## stepped Ag(100) surface with a single Mn adatom at a close-packed step
r2SCAN+rVV10 results
remark: this method missed its lab check on metal adatoms
adsorption energy at the step's foot, from the free atom (negative if bound): -2.708 eV